| formula | symmetry | method | remark | formation energy [eV per atom] |
|---|---|---|---|---|
| Na4Cr3NiO8 | P2/m, no. 10 | PBE+U | - | -2.04 |
| Hf4FeZn | P4/mmm, no. 123 | r2SCAN-L | doubtful: it includes the strain energy of another functional's geometry | -0.14 |